{"formula": "tetragonal FeAg8", "sg": "I4/mmm", "xc": "PBEsol", "ΔE_f [eV per atom]": 0.16}
{"formula": "orthorhombic AlB3N4", "sg": "Amm2", "xc": "r2SCAN", "ΔE_f [eV per atom]": -1.10}
{"formula": "orthorhombic SrNiPdAlSi", "sg": "Pma2", "xc": "r2SCAN", "ΔE_f [eV per atom]": -0.63}
{"formula": "tetragonal AuAlSe2", "sg": "I-42d", "xc": "PET-MAD-S 1.6 (machine-learned potential)", "ΔE_f [eV per atom]": -0.56}
{"formula": "monoclinic germanium dioxide (GeO2)", "sg": "C2/m", "xc": "optPBE-vdW", "ΔE_f [eV per atom]": -1.65, "expt.": "GeO2 (phase not stated): formation enthalpy = -1.857 eV/atom (298 K)"}
{"formula": "MgGa2SnO6", "sg": "R3", "xc": "SevenNet-0 (machine-learned potential)", "ΔE_f [eV per atom]": -1.98}
{"formula": "tetragonal Mo4IrRhCo2", "sg": "P4/mmm", "xc": "r2SCAN", "ΔE_f [eV per atom]": -0.03}
{"formula": "hexagonal WMo2Se6", "sg": "P-6m2", "xc": "TM", "remark": "doubtful: it includes the strain energy of another functional's geometry", "ΔE_f [eV per atom]": -0.68}